First-principles data

With PBEsol with the coupling to phonons, we obtain for Ta4Cu3 (space group P6/mmm) a γ of 17.61 mJ/(mol K²).